Calculated properties

SevenNet-0 (machine-learned potential) gives Cs2GeCl2Br2 [I4/mmm] a single-crystal elastic constant C44 of 0.59 GPa, a Poisson's ratio (Hill) of 0.377, a polycrystalline longitudinal elastic wave velocity v_l of 2.334 km s⁻¹, a polycrystalline transverse sound velocity of 1.036 km s⁻¹ and an elastic-constant Debye temperature T_D of 104.8 K.

PBEsol predicts that Mg2HgZnSe4 [Pmm2] has an atomic volume of 25.8 Å3/atom.

When SiSe2 (phase not stated) is measured, the band gap is 2.4 eV. HSE06+D3(BJ) gives SiSe₂ [I-42d, #122] a theoretical energy band gap of 3.04 eV.

HSE06 predicts that Sc₅In₃N₈ [Immm, #71] has a theoretical energy band gap of 1.71 eV.

HSEsol gives LaMoN3 [Ama2] a theoretical direct band gap of 1.880 eV.

PET-OMAD-S (machine-learned potential) gives Ga₄B₃As₇ [R3m, #160] a softest optical mode frequency at q = 0 (negative if unstable) of 38.17 cm⁻¹, a κ_l,avg (300 K) of 24.53 W/(m·K), a phonon thermal conductivity κ_ph in the plane normal to c at 300 K of 28.34 W/(m·K), a κ_L along the c axis at 300 K of 16.90 W/(m·K) and a Tr(κ_L)/3 at 300 K with zero isotopic mass variance of 25.12 W/(m·K).

r²SCAN predicts that K2CdSnS4 [I-4] (at 0.5 GPa) has a ΔV/V of -2.224 %.

HSE06 predicts that CdPd₅As [P4/mmm, #123] (remark: without LO-TO splitting) has a highest optical phonon frequency at Γ of 233 cm⁻¹.

PBEsol predicts that CSi3 [P-6m2] has a density of states within about 0.2 eV of the Fermi energy of 0.241 states/eV per atom.

r²SCAN+D3(BJ) predicts that Hf3STe3Se2 [P1] has a ΔH_f of -1.31 eV per atom.

PBEsol predicts that Sc₂AlN₃ [P-3m1, #164] ((0001) plane strained biaxially by +2.4%) has an atomic volume of 10.6 Å3/atom.

When RhAsTe (pyrite type, Pa-3) is measured, the density is 8.66 g/cm³ (298 K, X-ray density). r²SCAN predicts that RhAsTe [P213] has a density ρ of 8.496 g cm⁻³, a mean nearest-neighbour distance of 2.553 Å, a lattice constant a of 6.204 Å and an average Te-site bond length (4 nearest neighbors) of 2.636 Å.